Simulation summary

Formula & Space group & Method & Calculated smallest direct gap [eV] & Calculated band gap with SOC [eV] \\
\hline
Cs2OsI2Cl4 & I4/mmm & r2SCAN+rVV10 & 0.37 & 0.28 \\